Simulation summary

GGA-PBEsol gives HgZnSSe (R3m) a unit-cell parameter a of 4.069 Å and a lattice constant c of 19.96 Å.